glassy Pb<sub>0.5</sub>Bi<sub>0.2</sub>Ba<sub>0.1</sub>Te<sub>0.2</sub>O<sub>1.3</sub> / r²SCAN with HSE06's shift (remark: a learned potential made the glass) / computed Tauc gap: 2.99 eV / refractive index at 633 nm: 2.235